Computed values

Crystal  Space group  Case  Method  Remark  ¹⁹⁷Au isotropic hyperfine coupling constant [MHz]  Dipolar part T of the ¹⁹⁷Au hyperfine coupling (A∥ = a_iso + 2T) [MHz]
wurtzite AlN  P63mc  Au on Al's site, charge +2, spin 1, about C3v symmetry, nucleus: Au with 4 N at 2.07 to 2.10 Å, part of the defect, 2.09 Å from the atom with the most spin  DD-PBE0 on HSE06 geometries  transition-metal guests' couplings missed their lab check; the orbital term is left out, and may be large  -98.6  -14.5